trigonal ordered Mg0.25Cd0.75Se0.5Te0.5 (P3m1) was studied in DFT (PBE), where its hole mass (harmonic mean over directions) equals 0.210 m_e, its shear modulus (Hill average) equals 13.67 GPa, its Young's modulus (Hill average) equals 36.73 GPa, its elastic constant C11 equals 58.36 GPa and its elastic constant C12 equals 31.70 GPa.
Within r2SCAN+D3(BJ), rhombohedral BiSbSeTe2 (R3m) is found to have a hole mass (harmonic mean over directions) of 0.142 m_e.
Within DFT-LDA, a free-standing 2D crystal of CdI2-type nickel dioxide (1 monolayer) (remark: doubtful) is found to have a hole mass (harmonic mean over directions) of 4.087 m_e.
Within DFT (PBE), triclinic HfPbSi4N8 (P1) is found to have a hole mass (harmonic mean over directions) of 1.209 m_e, a shear modulus (Hill average) of 88.26 GPa, a Young's modulus (Hill average) of 221.0 GPa, a highest zone-centre vibration of the computed cell of 990.9 cm⁻¹ and an energy of mixing from PbSi2N4 and HfSi2N4 in the Cc structure of 26.17 meV/atom.